First-principles data

With PBEsol, we obtain for a (100) slab of RuSc₂Zn₄ [P4/nmm, no. 129] (thickness t = 16.7 Å) a vacuum work function of 4.11 eV.
With r2SCAN+SOC, we obtain for a (110) slab of InIr₂W [P4/mmm, no. 123] (thickness t = 4.0 Å) a vacuum work function of 4.69 eV.
With LDA, we obtain for the (110) surface of Ba3O [Cmme] (12.0 Å film) a vacuum work function of 2.36 eV.
With WC, we obtain for a (010) slab of NbO₄V [Pbcn, no. 60] (thickness t = 17.2 Å) (remark: doubtful: the cells may differ in a second way, such as a distortion that only some of them made, so their differences needn't come from the stated change) a vacuum work function of 4.41 eV.